Computed values

4H-SiC [P63mc], Gd on Si's site, on the 2a site with 4 C neighbours at a mean 1.88 Å by G₀W₀@r2SCAN + r2SCAN relaxation energies (remark: the host's gap may be too narrow; not converged with the cell's size; not checked against measurements; 4f levels left out) → acceptor level (0/−1) above Ev 0.91 eV
isolated potassium adatom on an unsupported 2H-MoS2 monolayer by dielectric-dependent range-separated hybrid r2SCAN (remark: a shallow level, mostly set by the cell's size; depends on the cell's size; such values missed their lab check) → donor level (+1/0) above Ev 2.06 eV, donor level (+1/0) below Ec 0.70 eV, Fermi-level position of the +1/0 charge-state transition, with the vacuum level as zero -4.60 eV
zinc-blende gallium monoarsenide, Cr substituting for Ga by DFT-HSE06 (remark: spin-orbit coupling matters here, and is left out; less sure for a partly filled d or f shell; a charge may not be stable; this method missed its lab check) → donor level (+1/0) above Ev 0.08 eV, donor level (+1/0) below Ec 1.27 eV; vs observed: GaAs (F-43m): defect level above the valence band 0.5 eV (for Cr, hole trap, donor-like, Cr3+/Cr4+ level of isolated Cr on Ga site, approximate, photocapacitance and DLTS)
cubic strontium titanium trioxide [#221], Zr substituting for Sr by DD-RSH-CAM (remark: less sure for a partly filled d or f shell) → double donor level (+2/+1) above Ev 3.87 eV, double donor level (+2/+1) below Ec 0.40 eV